compound  case  functional  net restoring force F acting on the recoiling GeCl at 15.48 fs [eV/Å]  net restoring force F acting on the recoiling GeCl at 31.79 fs [eV/Å]  net restoring force F acting on the recoiling GeCl at 50.4 fs [eV/Å]  net restoring force F acting on the recoiling GeCl at 76.49 fs [eV/Å]  net restoring force F acting on the recoiling GeCl at 100.34 fs [eV/Å]  net restoring force F acting on the recoiling GeCl at 132.13 fs [eV/Å]
Si0.5Ge0.5(100)-(2×1), with one H on each dimer atom, then modified (H replaced by Cl: 6.5 per nm²)  recoil ejection of GeCl from the surface, kick along the outward normal to the group GeCl as a whole, which has 2 Ge-Ge and 1 Ge-Si bonds to the surface and whose Ge lies 2.05 Å below the highest atom, 1.22 nm² cell at 0 K, one trajectory after a recoil of 7.012 eV  r2SCAN molecular dynamics  2.90  3.81  1.98  1.03  0.99  0.93